Task: estimate the r²SCAN result for a Ru atom (bonded to 1 O at 2.42 Å and 9 Ru at 2.56 to 2.84 Å; in the electrode's outer plane) in a stack of Ru/a-HfO2/Ru junction with (0001)-oriented electrodes (remark: one small model of the interface; the stack has a lower, rebuilt form).
Answer: ground-state QTAIM charge of Ru 0.01 e